DFT results

Sn7S2Se2Te3 (R-3m, rhombohedral) / r²SCAN (remark: without LO-TO splitting) / ω_max(Γ) 210 cm-1
Ga2AlBP4 (P3m1, trigonal), +3% biaxial strain in the (10-10) plane, other dimensions held / HSE06 (remark: without LO-TO splitting) / ω_max(Γ) 670 cm-1
NiRhAl2 (P4/mmm) / PET-OMat-S (machine-learned potential) (remark: without LO-TO splitting) / ω_max(Γ) 349 cm-1
bismuth oxytelluride (Bi2O2Te) (I4/mmm, tetragonal), -0.8% biaxial strain in the (001) plane / r²SCAN (remark: without LO-TO splitting) / ω_max(Γ) 404 cm-1
WRu2Zn (Fm-3m) / r²SCAN (remark: without LO-TO splitting) / ω_max(Γ) 249 cm-1
InAl4N5 (I-4) / r²SCAN (remark: without LO-TO splitting) / ω_max(Γ) 722 cm-1
Ni2CuIn (I4/mmm) / HSE12 (remark: without LO-TO splitting) / ω_max(Γ) 242 cm-1
Cs2BiOF5 (I4mm, tetragonal) / PBE0 (remark: without LO-TO splitting) / ω_max(Γ) 701 cm-1
Cu3Si2 (R-3m, rhombohedral), +3.38% shear strain between [0001] and [1-100] / r²SCAN (remark: without LO-TO splitting) / ω_max(Γ) 344 cm-1
M-type LuTaO4 (C2/c) / GGA-PBEsol (remark: without LO-TO splitting) / ω_max(Γ) 808 cm-1
ZrAgAl (P-6m2, hexagonal) / HSE06 (remark: without LO-TO splitting) / ω_max(Γ) 304 cm-1
L12 Pt3Sn (Pm-3m), +1% biaxial strain in the (111) plane / LDA (remark: without LO-TO splitting) / ω_max(Γ) 176 cm-1